- thermal ALD of Mo5Si3 on Si-terminated Mo5Si3(110) from MoCl5, then Si3H8, doses: 10 Pa for 2 s then 100 Pa for 10 s, with 5 s purges: a mean-field microkinetic model on r2SCAN+rVV10//rev-vdW-DF2 (worse than guessing on published processes) (remark: this model missed its lab check; some by-products' volatility is assumed; no growth of Mo5Si3; that may be false, as this functional puts deposition too far uphill) net Mo growth per cycle (100 °C) 0.00 atoms/nm², net Si growth per cycle (100 °C) 0.00 atoms/nm², net Mo growth per cycle (200 °C) 0.00 atoms/nm², net Si growth per cycle (200 °C) 0.00 atoms/nm²
- thermal ALD of MoSi2 on Mo/Si-terminated tetragonal MoSi2(110) from Mo(N(CH3)2)4, then SiH3Cl, doses: 10 Pa for 2 s then 100 Pa for 10 s, with 5 s purges: a mean-field microkinetic model on optB88-vdW//rev-vdW-DF2 (worse than guessing on published processes) (remark: this model missed its lab check; growth from the precursor alone may be false; the model has no sink for the precursor's carbon, so any that stays limits growth; some by-products' volatility is assumed; saturation is unsure, as dense layers rebuild the surface; no growth of MoSi2, with solid C favoured; that may be false, as this functional puts deposition too far uphill; the precursor alone deposits more if its residues can form a compound; not yet steady) net Mo growth per cycle (400 °C) 0.0067 atoms/nm², net Si growth per cycle (400 °C) 0.013 atoms/nm²